Formula	Symmetry	Case	Theory	Result
Cu2HfVO4	P4/mmm, #123	-	WC	density of states within about 0.2 eV of the Fermi level 0.338 states/eV per atom; spin polarisation near the Fermi level 33.86 %; largest spin moment on one atom 1.956 μB
TiTaSi2	P-6m2	+1.2% uniaxial strain along [001]	LDA (VWN)	density of states within about 0.2 eV of the Fermi level 0.443 states/eV per atom; mean Fermi velocity 6.222 10⁵ m/s
BiPd	R-3m, #166	-	PBE	density of states within about 0.2 eV of the Fermi level 0.458 states/eV per atom; mean Fermi velocity 8.963 10⁵ m/s; energy relative to the Cmc21 structure 150.2 meV/atom
IrPtSi2	Pmc21, #26	same cell size and shape as IrNiSi2	PBE	density of states within about 0.2 eV of the Fermi level 0.195 states/eV per atom